First-principles data

We ran optB88-vdW on monoclinic In2SeS (P2/m) (remark: doubtful: it includes the strain energy of another functional's geometry) and found that its energy of mixing from InS and InSe in the R-3m structure is 2.811 meV/atom.